Relaxed structures from a DFT study of an O vacancy near the interface of amorphous La2O3 on amorphous HfO2

They can include metastable forms and reference structures, such as a clean host or a free molecule. Learned potentials proposed many of the starting structures, and made any amorphous part.

A periodic cell (Hf40La36O133, charge +1, net moment 1 μB), relaxed in HSE06:
209
Lattice="11 0 0 0 11 0 0 0 24.8596" pbc="T T T"
La 2.041 9.085 0.125
La 1.201 4.661 0.288
O 4.484 6.167 0.303
Hf 9.699 7.095 0.356
O 0.882 10.823 0.836
O 0.616 7.322 0.883
La 7.691 10.475 1.018
La 4.417 1.952 1.093
O 0.337 2.989 1.469
La 7.443 4.561 1.499
O 8.928 8.451 1.543
O 5.941 8.607 1.572
O 9.502 5.566 1.68
O 2.912 8.483 2.112
O 6.04 0.623 2.27
O 3.754 3.786 2.36
O 9.303 0.531 2.562
La 3.941 5.998 2.837
La 0.732 0.787 2.926
O 3.24 0.803 3.123
O 6.286 5.796 3.082
La 4.582 9.793 3.222
La 0.734 7.957 3.331
O 8.072 3.596 3.522
La 7.67 7.713 3.489
La 10.58 4.245 3.64
O 1.518 5.873 3.744
La 7.596 1.352 3.928
O 0.949 2.546 4.492
La 3.448 2.736 4.511
O 9.705 7.895 4.515
O 6.589 9.4 4.517
O 0.91 10.045 4.458
O 4.201 4.953 5.022
O 3.809 8.312 5.047
O 5.768 2.29 5.224
La 6.497 4.556 5.309
O 10.076 4.365 5.835
O 7.306 6.67 5.837
La 9.855 9.994 5.844
O 8.487 0.87 6.053
La 2.614 10.406 6.213
La 2.58 6.383 6.342
O 0.655 7.647 6.542
La 9.605 6.513 6.629
La 5.635 8.253 6.572
O 2.822 1.921 6.704
La 0.526 2.639 6.884
O 5.053 10.485 7.119
O 0.565 10.803 7.213
La 6.574 1.229 7.346
O 1.693 4.534 7.63
O 9.135 8.801 7.703
O 6.463 3.517 7.91
O 4.316 5.851 7.871
O 3.041 8.725 7.851
La 3.898 3.495 8.264
La 0.65 8.804 8.594
O 9.634 5.91 8.895
O 5.895 8.186 9.083
O 0.497 2.375 9.297
La 4.329 10.004 9.368
O 7.446 0.289 9.471
O 4.456 1.388 9.555
La 7.73 4.784 9.57
La 8.02 9.015 9.729
La 0.58 4.906 9.909
La 3.971 6.652 9.961
O 1.705 7.075 10.013
O 2.08 10.331 10.037
La 9.727 1.009 10.199
O 2.887 4.044 10.348
O 10.227 9.632 10.395
O 9.127 3.361 10.561
La 2.13 1.452 10.702
O 5.901 4.093 11.11
La 6.122 1.795 11.295
O 3.92 8.592 11.551
O 7.851 5.947 11.732
La 1.329 8.856 11.787
O 8.347 1.179 12.123
O 0.092 1.364 12.202
O 4.432 5.908 12.307
O 7.649 9.53 12.307
O 3.843 1.673 12.364
O 0.931 4.659 12.4
O 10.796 7.126 12.369
La 3.151 3.951 12.746
Hf 6.367 5.153 12.806
La 9.604 3.241 12.882
La 8.68 7.668 13.104
O 2.03 10.72 13.222
O 7.197 3.319 13.338
Hf 4.249 7.71 13.313
O 6.021 0.775 13.579
O 2.246 7.471 13.553
Hf 8.033 10.97 13.613
O 6.24 7.19 13.664
Hf 0.746 6.167 13.802
Hf 3.863 0.381 13.987
Hf 0.401 0.581 14.117
O 9.859 9.885 14.111
O 4.406 9.447 14.41
O 9.575 1.513 14.531
O 5.214 4.378 14.462
O 1.333 2.268 14.615
O 10.593 4.574 14.715
O 7.916 5.856 14.847
Hf 6.289 2.462 14.947
O 2.391 5.017 14.861
O 10.329 7.253 15.03
O 4.204 1.984 15.074
O 7.663 8.953 15.444
O 4.459 7.057 15.46
O 7.487 0.753 15.654
Hf 6.55 7.122 15.735
O 2.725 10.877 15.909
O 8.055 3.287 16.049
Hf 1.126 3.702 15.951
Hf 4.122 4.889 16.108
Hf 9.427 5.498 16.146
Hf 9.734 8.954 16.067
O 10.986 0.003 16.176
Hf 3.95 9.104 16.404
O 5.127 0.007 16.495
Hf 9.277 1.446 16.648
O 5.455 3.035 16.861
O 2.906 3.428 16.857
O 0.427 5.66 16.888
Hf 6.838 10.243 17.033
O 8.742 7.224 17.075
Hf 3.772 1.523 17.154
O 10.699 2.886 17.16
O 5.943 5.582 17.192
O 2.229 8.375 17.178
O 5.755 8.443 17.205
O 8.834 10.446 17.434
O 3.361 6.044 17.632
Hf 1.456 10.347 17.56
Hf 7.125 3.671 17.839
O 10.857 8.958 17.751
O 1.861 1.371 18.05
O 8.764 4.901 18.022
O 7.924 1.828 18.202
Hf 1.45 6.604 18.3
O 3.492 10.299 18.264
O 1.435 4.515 19.015
Hf 4.859 6.267 18.953
O 6.264 10.297 18.989
O 10.128 1.049 19.146
O 4.623 1.673 19.12
Hf 0.591 2.63 19.162
Hf 8.907 6.529 19.185
O 8.498 8.509 19.253
Hf 9.87 10.009 19.343
O 6.871 6.527 19.644
O 0.941 10.305 19.584
O 10.874 6.953 19.658
O 7.034 3.426 19.844
O 4.464 4.569 19.816
Hf 4.481 10.773 19.938
O 2.739 6.65 20.087
O 4.811 7.945 20.086
Hf 6.714 8.631 20.177
Hf 8.46 1.856 20.322
O 9.958 3.292 20.325
Hf 5.244 2.845 20.722
O 1.741 2.62 20.841
Hf 2.445 4.689 20.82
O 8.499 10.757 20.816
O 3.163 9.634 21.135
O 9.087 5.864 21.3
O 10.364 9.119 21.271
O 5.747 9.956 21.415
O 0.666 5.21 21.53
Hf 1.248 9.944 21.491
O 4.142 1.056 21.638
O 6.695 1.693 21.597
Hf 3.638 7.663 21.835
O 7.615 7.96 21.829
Hf 10.833 7.024 21.946
O 3.76 3.513 22.008
Hf 10.125 4.029 22.284
O 6.144 4.243 22.296
O 9.065 2.203 22.423
O 1.565 8.118 22.439
Hf 7.386 5.964 22.506
O 3.027 5.856 22.588
Hf 8.606 9.586 22.576
O 1.132 0.443 22.71
O 5.416 6.697 22.694
Hf 2.526 2.015 22.802
Hf 5.093 10.754 23.141
Hf 7.215 2.635 23.358
O 0.642 3.102 23.379
O 8.405 4.396 23.432
O 9.757 8.116 23.418
Hf 4.522 4.789 23.608
O 10.613 5.743 23.663
O 4.152 8.85 23.652
O 6.739 9.445 23.832
O 9.063 10.802 24.01
O 3.473 0.629 24.117
O 6.198 1.035 24.203
O 3.098 3.41 24.356
O 7.453 6.637 24.466
La 10.561 1.367 24.609
Hf 5.717 7.778 24.644
O 5.896 3.63 24.764

A periodic cell (Hf40La36O133), relaxed in HSE06:
209
Lattice="11 0 0 0 11 0 0 0 24.8596" pbc="T T T"
La 1.995 9.151 0.106
La 1.175 4.677 0.306
O 4.454 6.156 0.304
Hf 9.688 7.112 0.34
O 0.598 7.375 0.855
La 7.62 10.482 0.936
O 0.729 10.808 0.871
La 4.46 1.942 1.104
O 0.359 2.966 1.479
La 7.521 4.497 1.492
O 8.876 8.477 1.486
O 9.559 5.56 1.643
O 5.912 8.57 1.576
O 2.896 8.543 2.063
O 6.026 0.525 2.282
O 3.896 3.763 2.397
La 4.006 5.987 2.853
La 0.799 0.769 2.968
O 3.277 0.817 3.126
O 6.344 5.775 3.094
La 4.572 9.769 3.227
La 0.79 7.951 3.314
O 9.528 0.165 3.443
La 7.696 7.722 3.468
O 8.144 3.595 3.562
O 1.57 5.84 3.636
La 10.623 4.243 3.657
La 7.626 1.334 3.922
O 1.013 2.564 4.513
La 3.498 2.742 4.526
O 9.749 7.851 4.476
O 6.569 9.353 4.538
O 1.116 9.992 4.464
O 4.241 4.944 5.046
O 3.856 8.198 5.014
O 5.808 2.28 5.227
La 6.554 4.549 5.289
La 9.879 10.093 5.666
O 7.33 6.665 5.837
O 10.136 4.388 5.851
O 8.447 0.901 6.121
La 2.658 10.444 6.216
La 2.623 6.397 6.354
O 0.691 7.614 6.542
La 5.67 8.244 6.547
La 9.62 6.556 6.617
O 2.87 1.938 6.733
La 0.555 2.644 6.889
O 5.071 10.474 7.119
O 0.589 10.864 7.15
La 6.574 1.242 7.347
O 1.721 4.537 7.664
O 9.147 8.83 7.656
O 3.054 8.729 7.833
O 6.466 3.539 7.934
O 4.333 5.861 7.897
La 3.92 3.511 8.278
La 0.64 8.865 8.526
O 9.618 5.939 8.903
O 5.908 8.177 9.098
O 0.487 2.384 9.303
La 4.347 10.002 9.357
O 7.433 0.291 9.489
O 4.45 1.387 9.573
La 7.719 4.806 9.564
La 8.048 9.014 9.657
La 0.583 4.934 9.884
La 3.968 6.669 9.964
O 1.696 7.107 10
O 2.089 10.341 10.01
La 9.707 1.026 10.187
O 2.88 4.052 10.363
O 10.24 9.649 10.369
O 9.098 3.36 10.553
La 2.127 1.457 10.688
O 5.884 4.102 11.113
La 6.116 1.8 11.29
O 3.916 8.604 11.553
La 1.318 8.858 11.748
O 7.857 5.927 11.754
O 8.34 1.188 12.124
O 0.08 1.374 12.196
O 4.42 5.918 12.311
O 7.643 9.539 12.31
O 3.828 1.684 12.369
O 0.914 4.675 12.392
O 10.782 7.143 12.362
La 3.136 3.959 12.738
Hf 6.354 5.155 12.81
La 9.588 3.255 12.867
La 8.662 7.676 13.093
O 2.017 10.722 13.217
O 7.184 3.321 13.341
Hf 4.235 7.72 13.312
O 2.233 7.479 13.542
O 6.01 0.78 13.578
Hf 8.022 10.977 13.608
O 6.228 7.196 13.664
Hf 0.731 6.179 13.792
Hf 3.847 0.388 13.985
Hf 0.387 0.59 14.103
O 9.847 9.895 14.11
O 4.397 9.456 14.412
O 9.566 1.528 14.528
O 5.202 4.379 14.463
O 1.328 2.273 14.608
O 10.582 4.58 14.708
O 7.9 5.856 14.846
Hf 6.277 2.463 14.948
O 2.378 5.027 14.859
O 10.313 7.257 15.023
O 4.196 1.984 15.08
O 7.65 8.959 15.441
O 4.448 7.065 15.461
O 7.478 0.76 15.652
Hf 6.542 7.125 15.736
Hf 1.116 3.707 15.943
O 2.72 10.879 15.909
O 8.045 3.295 16.049
Hf 4.11 4.895 16.105
Hf 9.412 5.496 16.141
Hf 9.721 8.957 16.057
O 10.978 0.014 16.17
Hf 3.944 9.112 16.406
O 5.12 0.015 16.501
Hf 9.27 1.452 16.644
O 5.446 3.034 16.865
O 2.897 3.432 16.85
O 0.412 5.663 16.884
Hf 6.831 10.25 17.032
O 8.724 7.225 17.065
Hf 3.768 1.529 17.164
O 10.69 2.892 17.154
O 5.928 5.582 17.188
O 2.225 8.381 17.18
O 5.749 8.45 17.205
O 8.826 10.451 17.428
Hf 1.446 10.353 17.55
O 3.35 6.044 17.629
O 10.846 8.962 17.736
Hf 7.115 3.668 17.845
O 1.853 1.376 18.046
O 8.752 4.903 18.019
O 7.917 1.829 18.199
Hf 1.44 6.599 18.299
O 3.484 10.312 18.266
O 1.429 4.515 19.007
Hf 4.842 6.258 18.959
O 6.252 10.302 18.986
O 10.124 1.05 19.144
O 4.619 1.685 19.134
Hf 0.58 2.634 19.161
Hf 8.893 6.53 19.182
O 8.484 8.51 19.244
Hf 9.86 10.013 19.332
O 6.856 6.526 19.626
O 10.863 6.958 19.644
O 0.934 10.3 19.569
O 7.032 3.426 19.849
O 4.455 4.563 19.826
Hf 4.476 10.788 19.94
O 2.727 6.644 20.081
O 4.797 7.935 20.091
Hf 6.695 8.629 20.166
Hf 8.45 1.86 20.339
O 9.946 3.302 20.31
O 1.727 2.62 20.839
Hf 5.26 2.849 20.766
Hf 2.438 4.68 20.822
O 8.489 10.755 20.798
O 3.163 9.641 21.141
O 9.073 5.872 21.287
O 10.353 9.121 21.256
O 5.742 9.96 21.41
O 0.653 5.211 21.506
Hf 1.242 9.941 21.475
O 6.71 1.691 21.618
O 4.137 1.057 21.653
Hf 3.624 7.653 21.843
O 7.583 7.956 21.818
Hf 10.825 7.022 21.933
O 3.741 3.503 22.022
Hf 10.115 4.035 22.271
O 6.124 4.253 22.289
O 9.086 2.198 22.413
O 1.552 8.12 22.427
Hf 7.367 5.953 22.503
O 3.011 5.846 22.58
Hf 8.594 9.578 22.55
O 1.125 0.438 22.688
O 5.394 6.694 22.697
Hf 2.506 2.017 22.824
Hf 5.041 10.73 23.134
Hf 7.244 2.596 23.438
O 0.644 3.123 23.366
O 8.4 4.392 23.412
O 9.729 8.093 23.383
Hf 4.513 4.774 23.615
O 4.127 8.835 23.649
O 10.616 5.746 23.65
O 6.712 9.44 23.841
O 9.075 10.762 23.986
O 3.424 0.607 24.132
O 6.138 1.002 24.201
O 3.088 3.408 24.381
O 7.433 6.625 24.456
La 10.53 1.413 24.578
O 5.893 3.632 24.75
Hf 5.692 7.749 24.65

A periodic cell (Hf80La72O267, charge +2), relaxed in HSE06:
419
Lattice="11 11 0 -11 11 0 0 0 24.8596" pbc="T T T"
La 2.025 9.062 0.116
La -8.982 9.176 0.115
La 1.161 4.661 0.313
O 4.495 6.165 0.315
Hf -1.318 7.049 0.339
La 1.237 15.701 0.253
O 4.424 17.156 0.288
O 8.299 13.167 0.355
Hf -1.315 18.162 0.375
O 0.617 7.289 0.845
La 7.57 10.592 0.869
O -10.237 10.837 0.88
O 0.922 10.822 0.884
O 0.602 18.381 0.891
La -3.311 10.361 1.085
La -6.579 12.982 1.091
La 4.386 12.957 1.078
O 0.37 2.956 1.513
La -3.391 4.308 1.496
O 5.907 8.683 1.533
O 0.356 14.096 1.487
La -3.642 15.671 1.527
O -2.135 19.577 1.453
O -1.407 5.486 1.637
O -1.991 8.397 1.611
O -5.087 8.482 1.593
O -1.592 16.7 1.753
O 2.898 8.457 2.106
O -8.073 8.628 2.078
O -1.703 11.862 2.065
O -4.951 11.701 2.152
O 6.008 11.643 2.275
O -7.14 14.822 2.387
O 3.761 14.771 2.381
La 4.071 16.969 2.833
La 3.932 6.046 2.871
La -10.156 11.775 2.979
La 0.775 11.834 2.955
O -4.618 5.659 3.072
O -7.665 11.831 3.143
O -4.693 16.916 3.083
La -6.343 9.815 3.209
La 4.561 9.799 3.209
O 3.194 11.792 3.158
La 0.682 7.937 3.282
La 0.824 18.997 3.33
La -3.323 7.677 3.508
La 7.735 7.823 3.455
O 9.583 11.212 3.521
O -2.943 14.638 3.476
O -2.824 3.455 3.57
La -0.433 15.307 3.62
La -0.355 4.203 3.688
O 1.54 5.876 3.718
La -3.381 12.308 3.849
O 1.608 16.923 3.802
O -3.916 9.795 3.997
La 7.592 12.213 4.034
O 0.799 10.049 4.41
O 1.076 2.573 4.534
O -1.285 7.787 4.532
O 6.557 9.452 4.507
O -9.806 10.003 4.49
O 0.947 13.59 4.489
La 3.485 13.735 4.534
La -7.464 13.768 4.527
O -1.236 18.925 4.487
O 4.265 4.988 5.041
O -6.907 8.258 4.968
O 3.795 8.334 5.047
O 4.276 15.912 5.035
O -5.132 13.265 5.174
La -4.417 4.497 5.268
O 5.783 13.267 5.264
La -4.422 15.574 5.281
La 9.951 10.115 5.713
La -1.186 9.942 5.85
O -0.931 15.42 5.809
O -3.676 17.709 5.817
O -0.886 4.33 5.877
O -3.706 6.67 5.859
O -2.421 11.906 5.992
La 2.603 10.39 6.216
La -8.246 10.459 6.221
O 8.414 11.844 6.212
La 2.526 17.312 6.259
La 2.606 6.383 6.38
La 5.648 8.279 6.544
O 0.702 18.642 6.534
O 0.659 7.61 6.577
La -1.394 17.598 6.619
La -1.38 6.472 6.654
O -8.041 12.921 6.734
O 2.806 12.924 6.708
La -5.459 7.986 6.819
La 0.604 2.612 6.913
La 0.507 13.651 6.859
O -5.768 10.364 7.148
O 5.005 10.489 7.121
O 0.561 10.766 7.2
O -10.33 10.894 7.158
La -4.355 12.197 7.301
La 6.534 12.242 7.417
O 1.716 15.539 7.588
O 1.743 4.52 7.655
O -1.868 8.775 7.726
O -1.813 19.836 7.681
O -7.893 8.758 7.83
O 4.33 16.96 7.835
O 4.343 5.847 7.903
O 3.037 8.707 7.86
O -4.506 14.488 7.902
O 6.426 14.558 7.954
La 3.907 14.522 8.244
La -7.036 14.49 8.308
La 0.681 19.878 8.533
La 0.65 8.795 8.603
O -1.358 5.898 8.924
O -1.385 16.919 8.885
O 5.909 8.207 9.062
O -5.104 8.096 9.219
O 0.485 2.372 9.313
O 0.505 13.4 9.277
La -6.639 9.995 9.408
La 4.34 10.006 9.371
O -3.506 11.304 9.461
O 7.397 11.276 9.52
O 4.434 12.415 9.547
La -3.284 4.803 9.602
O -6.517 12.358 9.57
La -3.268 15.782 9.558
La 8.056 9.005 9.674
La -2.963 9.04 9.753
La 0.594 4.898 9.914
La 0.549 15.929 9.91
La 3.982 6.67 9.967
O 1.714 7.067 10.023
O -8.886 10.325 10.024
O 2.085 10.34 10.036
La 3.918 17.613 10.007
O 1.669 18.105 9.996
La -1.255 12.03 10.206
La 9.696 12.02 10.2
O 2.894 15.115 10.325
O 2.875 3.991 10.377
O -0.769 9.645 10.403
O -0.743 20.652 10.372
O -1.921 3.337 10.566
O -1.844 14.387 10.566
La -8.883 12.441 10.714
La 2.142 12.466 10.667
O -5.112 15.092 11.087
O 5.882 15.104 11.134
La -4.876 12.795 11.297
La 6.116 12.801 11.309
O -7.107 8.57 11.557
O 3.919 8.598 11.557
O -3.166 16.941 11.726
O -3.12 5.894 11.793
La 1.326 8.865 11.792
La 1.301 19.853 11.764
O -2.652 12.183 12.124
O 8.333 12.179 12.137
O 0.074 1.366 12.203
O 0.099 12.377 12.204
O 4.415 5.905 12.303
O -3.353 9.533 12.305
O 7.651 9.526 12.31
O 4.405 16.898 12.343
O 0.913 4.667 12.401
O -0.214 7.147 12.376
O -7.16 12.665 12.361
O 3.826 12.67 12.363
O 0.925 15.662 12.394
O -0.223 18.116 12.361
La 3.133 3.94 12.754
Hf -4.648 5.147 12.836
La 3.132 14.941 12.762
Hf -4.653 16.148 12.792
La -1.423 3.246 12.885
La -1.405 14.247 12.89
La -2.334 7.662 13.115
La -2.339 18.663 13.099
O -8.983 10.725 13.211
O 2.018 10.71 13.236
Hf -6.775 7.707 13.325
Hf 4.237 7.706 13.317
O -3.823 14.315 13.326
O 7.176 14.306 13.352
O 2.235 7.471 13.556
Hf -2.968 10.973 13.615
Hf 8.021 10.962 13.615
O -4.985 11.77 13.577
O 6.005 11.767 13.585
O 2.22 18.484 13.561
O -4.777 7.191 13.671
O 6.227 7.182 13.66
Hf 0.729 6.172 13.801
Hf 0.732 17.172 13.801
Hf -7.152 11.373 13.98
Hf 3.851 11.379 13.991
Hf 0.385 0.58 14.114
O -1.153 9.885 14.119
O 9.849 9.884 14.112
Hf 0.396 11.588 14.12
O -6.606 9.444 14.415
O 4.394 9.444 14.414
O -1.435 1.516 14.539
O -1.434 12.513 14.532
O -5.805 15.373 14.452
O 5.201 15.372 14.482
O 1.32 2.268 14.614
O 1.326 13.274 14.618
O -0.427 4.575 14.715
O -0.413 15.577 14.715
O -3.095 16.853 14.85
O 2.371 5.018 14.861
O -3.112 5.847 14.859
Hf -4.728 13.454 14.939
O 2.38 16.019 14.864
O -0.695 7.249 15.033
Hf 6.273 13.452 14.96
O -0.683 18.252 15.03
O -6.816 12.979 15.062
O 4.189 12.981 15.08
O 7.651 8.948 15.443
O -3.354 8.951 15.446
O -6.558 7.054 15.472
O 4.446 7.055 15.455
Hf -4.464 7.123 15.745
Hf 6.537 7.118 15.73
O -3.524 11.75 15.653
O 7.475 11.749 15.658
Hf 1.105 3.703 15.947
O -8.29 10.872 15.908
O 2.711 10.876 15.913
O -2.959 14.284 16.037
Hf 1.116 14.705 15.958
O -2.959 3.284 16.06
Hf 4.102 4.884 16.098
Hf -1.285 8.953 16.068
Hf 4.109 15.894 16.121
Hf -1.58 16.5 16.146
Hf -1.275 19.953 16.067
Hf -1.596 5.489 16.151
O -0.028 11.011 16.18
O 10.972 10.991 16.178
Hf -7.065 9.101 16.41
Hf 3.933 9.106 16.404
O -5.889 11.009 16.497
O 5.113 11.006 16.496
Hf -1.733 12.442 16.654
Hf 9.263 12.444 16.654
O -5.567 14.031 16.848
O 2.886 3.425 16.851
O 0.404 5.659 16.888
O 5.442 14.029 16.872
O 2.896 14.43 16.863
O 0.419 16.66 16.892
Hf -4.181 10.244 17.04
Hf 6.826 10.239 17.027
O -2.28 7.222 17.078
Hf -7.258 12.515 17.136
O -2.269 18.219 17.079
O -0.316 2.885 17.161
O -5.075 5.582 17.211
O -5.259 8.446 17.208
O 2.213 8.38 17.182
O 5.738 8.436 17.205
Hf 3.765 12.527 17.166
O -0.318 13.893 17.157
O -5.076 16.574 17.175
O 2.213 19.366 17.177
O -2.186 10.438 17.434
O 8.821 10.439 17.435
O 3.339 6.046 17.615
Hf -9.56 10.338 17.562
Hf 1.439 10.354 17.56
O 3.345 17.041 17.651
O -0.159 8.961 17.752
Hf -3.898 14.685 17.813
O -0.156 19.944 17.756
Hf 7.111 14.657 17.856
O -2.259 4.9 18.029
O -9.159 12.364 18.044
O -2.244 15.894 18.019
O 1.849 12.377 18.053
O -3.113 12.826 18.191
O 7.911 12.82 18.208
Hf 1.429 6.605 18.296
O -7.525 10.283 18.265
O 3.475 10.306 18.265
Hf 1.435 17.604 18.308
Hf 4.836 6.274 18.93
O 1.418 4.518 19.011
Hf -6.155 6.255 18.974
O -4.755 10.291 19.001
O 6.251 10.296 18.979
O 1.415 15.505 19.021
O -0.904 12.051 19.092
O -6.417 12.658 19.099
O 4.625 12.68 19.133
O -0.882 1.048 19.153
Hf 0.572 2.628 19.157
Hf -2.109 6.531 19.185
Hf 0.576 13.626 19.164
Hf -2.117 17.517 19.188
O -2.525 8.512 19.262
O 8.488 8.499 19.256
Hf -1.15 10.01 19.338
Hf 9.854 10.008 19.34
O -10.074 10.299 19.584
O 0.917 10.322 19.586
O -4.156 17.532 19.594
O -4.141 6.523 19.677
O -0.144 6.963 19.651
O -0.149 17.928 19.674
O 4.424 4.573 19.787
O -4.004 14.445 19.81
O 4.456 15.561 19.841
Hf -6.543 10.759 19.946
Hf 4.472 10.783 19.928
O 7.032 14.416 19.862
O 2.718 6.653 20.079
O -6.203 7.937 20.105
O 4.785 7.942 20.071
O 2.713 17.64 20.098
Hf -4.301 8.627 20.2
Hf 6.69 8.624 20.153
O -1.057 3.305 20.307
Hf -2.566 12.857 20.278
Hf 8.444 12.854 20.349
O -1.059 14.255 20.355
Hf -5.812 13.85 20.652
O 1.729 2.627 20.839
Hf 2.421 4.694 20.817
O 8.479 10.745 20.799
O -2.5 10.78 20.823
O 1.714 13.602 20.847
Hf 5.262 13.838 20.78
Hf 2.433 15.674 20.826
O -7.859 9.615 21.128
O 3.154 9.648 21.149
O -1.926 5.878 21.292
O -0.658 9.122 21.271
O -1.944 16.821 21.321
O -0.651 20.108 21.265
O 5.728 9.942 21.398
O -5.264 9.966 21.429
O 0.652 5.23 21.518
Hf -9.769 9.934 21.491
Hf 1.229 9.944 21.49
O -4.354 12.709 21.516
O 0.644 16.171 21.549
O -6.883 12.051 21.634
O 4.122 12.053 21.635
O 6.708 12.68 21.645
Hf 3.621 7.663 21.819
O 7.574 7.93 21.808
Hf -0.191 7.037 21.945
Hf -7.389 7.649 21.852
O -3.392 7.981 21.856
Hf -0.179 17.995 21.943
O -7.243 14.517 22
O 3.731 14.495 22.018
Hf -0.884 4.035 22.259
Hf -0.892 15.001 22.326
O 6.123 15.235 22.307
O -4.861 15.26 22.26
O -1.902 2.19 22.405
O 1.552 8.114 22.422
O -2.008 13.203 22.449
O 1.538 19.11 22.446
Hf -3.634 5.946 22.491
Hf 8.586 9.559 22.539
O 3.019 5.859 22.583
Hf -2.396 9.605 22.594
O 3.002 16.838 22.592
Hf -3.614 16.973 22.552
O -5.605 6.683 22.693
O 5.409 6.692 22.698
O -9.848 11.434 22.714
O 1.082 11.42 22.724
Hf -8.479 13.019 22.8
Hf 2.473 13.005 22.809
Hf 5.006 10.739 23.104
Hf -5.901 10.747 23.16
Hf -3.87 13.671 23.228
O 0.644 3.125 23.367
O -2.601 4.394 23.399
O -1.228 8.158 23.446
O 0.608 14.066 23.404
O -1.306 19.044 23.371
Hf 7.273 13.577 23.481
O -2.621 15.348 23.529
Hf 4.502 4.803 23.608
O -0.409 5.752 23.644
O -6.864 8.846 23.646
O 4.12 8.832 23.643
Hf 4.521 15.762 23.605
O -0.409 16.722 23.687
O 6.716 9.455 23.81
O -4.295 9.449 23.873
O 9.112 10.713 23.975
O -1.991 10.831 24.042
O -7.523 11.63 24.13
O 3.397 11.605 24.104
O -4.753 12.075 24.146
O 6.073 11.991 24.202
O 3.091 3.432 24.357
O -3.539 6.642 24.442
O 3.079 14.388 24.356
O -3.573 17.649 24.493
La -0.492 1.41 24.568
Hf -5.308 7.734 24.634
Hf 5.694 7.792 24.644
La -0.453 12.314 24.728
O -5.086 14.635 24.739
O 5.87 14.629 24.779
